Compound & Symmetry & Functional & Remark & Energy of formation [eV/atom] \\
\hline
L10 FeNi & P4/mmm, no. 123 & WC & doubtful: it includes the strain energy of another functional's geometry & -0.07 \\
cubic AlTlMg$_2$ & F$\bar{4}$3m, no. 216 & DFT (r2SCAN) & - & 0.18 \\